C22H12N2O2S (P-1), at 1 GPa by rVV10 → lowest zone-center optical phonon frequency (negative if imaginary) 40.33 cm-1
Ti3NbO8 (Cmmm) by MACE-MPA-0 (machine-learned potential) → lowest zone-center optical phonon frequency (negative if imaginary) -274.4 cm-1
NaO3Ta (Cmcm) by GGA-PBEsol → lowest zone-center optical phonon frequency (negative if imaginary) -56.45 cm-1, mean high-frequency relative permittivity 5.339, n_avg (long-wavelength limit, mean over directions) 2.311
Hg2MgTe3 (Cc) by SevenNet-0 (machine-learned potential) → lowest zone-center optical phonon frequency (negative if imaginary) 21.97 cm-1